Simulation summary

At the MACE-MPA-0 (machine-learned potential) level, MnFeRhGe (space group F-43m, #216) shows a bulk modulus K of 186 GPa.
At the optB88-vdW level, Ti2CuAl (space group Pmmm, #47) shows a V/N of 15.2 Å³/atom.
According to PBEsol, IrNi3Ag6Al2 (space group P3m1) has an enthalpy of formation of 0.10 eV per atom.
According to PBEsol, Pr2O3 (space group P-3m1) has a DOS near E_F (about ±0.2 eV) of 2.253 states/eV per atom, a degree of spin polarisation around E_F of 100 % and a maximum spin magnetic moment on a single atom of 1.857 Bohr magnetons.